Computed values

Pca2_1 Hf$_{0.5}$Zr$_{0.5}$O$_{2}$ (001) slab in vacuum (6 cation layers), polar axis c, Hf and Zr in alternate planes, 1×2 cell, with 2 × (OH⁻ added on the positive face and H⁺ added on the negative face), doped with 1 Y for Hf and 1 interstitial H per 53 Å² cell, dopants in the outermost cation layer at the polarization's negative face
functional: r2SCAN on r2SCAN+rVV10 geometries
remark: the same calculation in r2SCAN+rVV10 missed its lab check
segregation energy from the film's middle (negative if favorable): -1.588 eV per Y